DFT results

rhombohedral SrSi(BO3)2 (R-3) by r2SCAN → magnitude of the O quadrupole coupling constant 5.21 MHz, highest pure quadrupole resonance frequency of oxygen 1.41 MHz
tetragonal SrCrCoP2 (I-4m2) by r2SCAN → magnitude of the Cr quadrupole coupling constant 9.48 MHz, highest pure quadrupole resonance frequency of chromium 4.74 MHz, V_zz(Co) -0.59 ×10²¹ V/m², electric field gradient asymmetry η at the cobalt nucleus 0.00, magnitude of the Co quadrupole coupling constant 5.96 MHz, highest pure quadrupole resonance frequency of cobalt 1.28 MHz
hexagonal K2RuO3 (P63/m) by r2SCAN → magnitude of the O quadrupole coupling constant 2.44 MHz, highest pure quadrupole resonance frequency of oxygen 0.724 MHz
C16H14ClNO3S (P1) by r²SCAN+rVV10 → magnitude of the S quadrupole coupling constant 27.6 MHz, highest pure quadrupole resonance frequency of sulfur 15.1 MHz, V_zz(Cl) 34.6 ×10²¹ V/m², electric field gradient asymmetry η at the chlorine nucleus 0.10, magnitude of the Cl quadrupole coupling constant 68.4 MHz, highest pure quadrupole resonance frequency of chlorine 34.2 MHz
LiCu2AsSe4 (I-42m) by r2SCAN → magnitude of the Cu quadrupole coupling constant 3.14 MHz, highest pure quadrupole resonance frequency of copper 1.57 MHz, V_zz(As) 1.36 ×10²¹ V/m², electric field gradient asymmetry η at the arsenic nucleus 0.00, magnitude of the As quadrupole coupling constant 10.2 MHz, highest pure quadrupole resonance frequency of arsenic 5.10 MHz
monoclinic Sr2VWO6 (C2/m) by r²SCAN+U → magnitude of the V quadrupole coupling constant 7.47 MHz, highest pure quadrupole resonance frequency of vanadium 1.59 MHz, V_zz(W) -3.08 ×10²¹ V/m², electric field gradient asymmetry η at the tungsten nucleus 0.76
tetragonal ScZrRuAg (P4mm) by r2SCAN → magnitude of the Zr quadrupole coupling constant 5.21 MHz, highest pure quadrupole resonance frequency of zirconium 1.56 MHz, V_zz(Ru) 2.05 ×10²¹ V/m², electric field gradient asymmetry η at the ruthenium nucleus 0.00, magnitude of the Ru quadrupole coupling constant 22.8 MHz, highest pure quadrupole resonance frequency of ruthenium 6.84 MHz
MoMnFe (Imma) by r2SCAN → magnitude of the Mn quadrupole coupling constant 19.7 MHz, highest pure quadrupole resonance frequency of manganese 5.47 MHz, V_zz(Fe) -2.73 ×10²¹ V/m², electric field gradient asymmetry η at the iron nucleus 0.47
monoclinic Na2Sc2TiSe6 (C2/m) by r2SCAN → magnitude of the Sc quadrupole coupling constant 2.14 MHz, highest pure quadrupole resonance frequency of scandium 0.418 MHz, V_zz(Ti) -0.93 ×10²¹ V/m², electric field gradient asymmetry η at the titanium nucleus 0.64, magnitude of the Ti quadrupole coupling constant 5.54 MHz, highest pure quadrupole resonance frequency of titanium 1.14 MHz
tetragonal BaSc2Sb2 (I4/mmm) by r²SCAN+rVV10 → magnitude of the Sc quadrupole coupling constant 11.6 MHz, highest pure quadrupole resonance frequency of scandium 2.49 MHz, V_zz(Sb) 8.06 ×10²¹ V/m², electric field gradient asymmetry η at the antimony nucleus 0.00, magnitude of the Sb quadrupole coupling constant 106 MHz, highest pure quadrupole resonance frequency of antimony 31.7 MHz
tetragonal CaZnGa2Al (I-4m2) by r2SCAN → magnitude of the Zn quadrupole coupling constant 7.71 MHz, highest pure quadrupole resonance frequency of zinc 2.31 MHz, V_zz(Ga) 1.91 ×10²¹ V/m², electric field gradient asymmetry η at the gallium nucleus 0.51, magnitude of the Ga quadrupole coupling constant 7.89 MHz, highest pure quadrupole resonance frequency of gallium 4.11 MHz
rhombohedral KLaTe2 (R-3m) by r²SCAN+rVV10 → magnitude of the La quadrupole coupling constant 8.35 MHz, highest pure quadrupole resonance frequency of lanthanum 1.79 MHz, V_zz(Te) 0.29 ×10²¹ V/m², electric field gradient asymmetry η at the tellurium nucleus 0.00
tetragonal MgTi2Sn (P4/mmm) by r2SCAN → magnitude of the Ti quadrupole coupling constant 23.7 MHz, highest pure quadrupole resonance frequency of titanium 4.98 MHz, V_zz(Sn) -5.64 ×10²¹ V/m², electric field gradient asymmetry η at the tin nucleus 0.64
hexagonal MgNi6Sn6 (P6/mmm) by r2SCAN → magnitude of the Ni quadrupole coupling constant 11.1 MHz, highest pure quadrupole resonance frequency of nickel 5.83 MHz
CrOBr (Pmmn) by r²SCAN+U+rVV10 → magnitude of the O quadrupole coupling constant 1.46 MHz, highest pure quadrupole resonance frequency of oxygen 0.432 MHz, V_zz(Br) -23.7 ×10²¹ V/m², electric field gradient asymmetry η at the bromine nucleus 0.19, magnitude of the Br quadrupole coupling constant 177 MHz, highest pure quadrupole resonance frequency of bromine 89.1 MHz
C5H5BrCuIN2 (P21/c) by r²SCAN+rVV10 → magnitude of the I quadrupole coupling constant 373 MHz, highest pure quadrupole resonance frequency of iodine 103 MHz, V_zz(Br) 76.3 ×10²¹ V/m², electric field gradient asymmetry η at the bromine nucleus 0.05, magnitude of the Br quadrupole coupling constant 570 MHz, highest pure quadrupole resonance frequency of bromine 285 MHz
VRuRhGe (I-4m2) by r2SCAN → magnitude of the Ge quadrupole coupling constant 5.52 MHz, highest pure quadrupole resonance frequency of germanium 0.920 MHz
rhombohedral SrCr6S8 (R-3) by r2SCAN → magnitude of the Cr quadrupole coupling constant 6.51 MHz, highest pure quadrupole resonance frequency of chromium 3.73 MHz
orthorhombic CaMg2Zn6 (Immm) by r2SCAN → magnitude of the Mg quadrupole coupling constant 2.91 MHz, highest pure quadrupole resonance frequency of magnesium 0.801 MHz
tetragonal CaGa2Al4 (P42/mnm) by r2SCAN → magnitude of the Ga quadrupole coupling constant 4.71 MHz, highest pure quadrupole resonance frequency of gallium 2.40 MHz, V_zz(Al) 0.55 ×10²¹ V/m², electric field gradient asymmetry η at the aluminum nucleus 0.67, magnitude of the Al quadrupole coupling constant 1.94 MHz, highest pure quadrupole resonance frequency of aluminum 0.542 MHz
monoclinic Ba4AsN (P2/m) by r²SCAN+rVV10 → magnitude of the N quadrupole coupling constant 0.400 MHz, highest pure quadrupole resonance frequency of nitrogen 0.365 MHz
Ca(HF2)2 (Fddd) by r2SCAN → magnitude of the H quadrupole coupling constant 0.060 MHz, highest pure quadrupole resonance frequency of hydrogen 0.045 MHz, V_zz(F) 10.6 ×10²¹ V/m², electric field gradient asymmetry η at the fluorine nucleus 0.37
tetragonal Sr2Au7Zn (P-4m2) by r2SCAN → magnitude of the Zn quadrupole coupling constant 2.79 MHz, highest pure quadrupole resonance frequency of zinc 0.837 MHz
RbH2TeCl8 (P-1) by r²SCAN+rVV10 → magnitude of the H quadrupole coupling constant 0.154 MHz, highest pure quadrupole resonance frequency of hydrogen 0.116 MHz, V_zz(Te) 1.97 ×10²¹ V/m², electric field gradient asymmetry η at the tellurium nucleus 0.59
Ag3ZnIn (P-1) by r2SCAN → magnitude of the In quadrupole coupling constant 78.8 MHz, highest pure quadrupole resonance frequency of indium 12.3 MHz
orthorhombic Y2MnNiGe4 (Amm2) by r2SCAN → magnitude of the Ni quadrupole coupling constant 4.40 MHz, highest pure quadrupole resonance frequency of nickel 2.24 MHz
rhombohedral La2Sc2Mg15 (R-3m) by r2SCAN → magnitude of the Sc quadrupole coupling constant 1.44 MHz, highest pure quadrupole resonance frequency of scandium 0.308 MHz
tetragonal Au2NiAl (P4/mmm) by r2SCAN → magnitude of the Al quadrupole coupling constant 2.38 MHz, highest pure quadrupole resonance frequency of aluminum 0.713 MHz
InGaRhS4 (Imma) by r2SCAN → magnitude of the Ga quadrupole coupling constant 2.18 MHz, highest pure quadrupole resonance frequency of gallium 1.14 MHz, V_zz(Rh) -1.00 ×10²¹ V/m², electric field gradient asymmetry η at the rhodium nucleus 0.22
monoclinic CuInF6 (C2/m) by r²SCAN+rVV10 → magnitude of the In quadrupole coupling constant 167 MHz, highest pure quadrupole resonance frequency of indium 26.3 MHz
HT-TbTiGe by r2SCAN → magnitude of the Ge quadrupole coupling constant 1.78 MHz, highest pure quadrupole resonance frequency of germanium 0.296 MHz
tetragonal manganese borohydride (I41/acd) by r2SCAN → magnitude of the B quadrupole coupling constant 0.392 MHz, highest pure quadrupole resonance frequency of boron 0.196 MHz